DFT results

Task: estimate the SG4 result for tetragonal V6ZnHgN (I4/mmm) (remark: doubtful: it includes the strain energy of another functional's geometry).
Answer: ΔE_mix vs. P4/mmm V6Zn2N and P4/mmm V6Hg2N 5.656 meV per atom